compound; space group; method; result
rubidium sodium thallium iodide (RbNa2Tl3I6); C2/m, #12; r2SCAN meta-GGA; atomic volume 41.5 Å3/atom
PbSiC2; R3m, #160; HSE06 hybrid DFT; calculated E_g 0.00 eV